Computed values

- InAl$_3$P$_4$ (P-43m), $\mathrm{I_{P}}$ center, ordered phase of the alloy: r2SCAN nearest-neighbour I–Al distance, charge state 0 2.75 Å, off-center distance of the I dopant, charge state 0 0.18 Å